First-principles data

[DFT-PBEsol] tetragonal MnCo2Pt9 [P4/mmm]: bulk modulus = 259 GPa
[PET-MAD-S 1.6 (machine-learned potential)] orthorhombic RhAsS [Pmn21]: bulk modulus = 142 GPa
[PET-OMat-S (machine-learned potential)] tetragonal SrInAlS4 [P4/nbm]: bulk modulus = 32 GPa
[DFT-PBEsol] hexagonal MoRuSi [P-6m2], with the lattice vectors of MoRuGe: bulk modulus = 224 GPa
[DFT-r2SCAN] trigonal Mg6Pt2Ag [P-3m1]: bulk modulus = 76 GPa
[MACE-MPA-0 (machine-learned potential)] tetragonal Li2MgSnSe4 [I-4]: bulk modulus = 27 GPa
[PET-OMAD-S (machine-learned potential)] rhombohedral InMgSb [R3m]: bulk modulus = 38 GPa
[SevenNet-0 (machine-learned potential)] monoclinic RbCrSe2 [C2/c]: bulk modulus = 11 GPa
[PET-OMat-S+D3(BJ) (machine-learned potential)] SbAsTe3 [P1]: bulk modulus = 27 GPa
[SevenNet-l3i5 (machine-learned potential)] orthorhombic Ba2HgBi2 [Ibam]: bulk modulus = 24 GPa
[MACE-MPA-0 (machine-learned potential)] ScPt2Sn [Cmcm]: bulk modulus = 106 GPa
[DFT-PBEsol] RhCu6Pt [P-6m2]: bulk modulus = 195 GPa